noncrystalline SiO2 surface with 4.1 OH per 100 Å², etch step (*O)Si(OH)3 + H2O(g) + NH3(g) → *OH + NH3(g) + Si(OH)4(g) (H2O breaking the last Si-O back bond, with NH3 as the proton's relay; once the site has reacted with 2 H2O), at the Si that starts bonded to O at 1.60, O at 1.61, O at 1.63 and O at 1.64 Å, whose 1.63 Å bond breaks, 1.45 nm² cell; RPBE//r2SCAN+rVV10 (remark: not checked against measurements; one patch of a glass that a learned potential made; one site of one small amorphous model; the reference surface relaxed to a lower form; the surface is metastable, as it has a lower form); pre-reaction coadsorption energy of the two molecules (negative values indicate binding) -0.76 eV; ΔE (separated reactants → separated products) -0.17 eV; ΔE on going from isolated reactants to isolated products at the preferred site among those tested -0.32 eV; final-state energy relative to the separated reactants (products still adsorbed) -0.53 eV; E(both gaseous products desorbed) − E(both adsorbed) 0.36 eV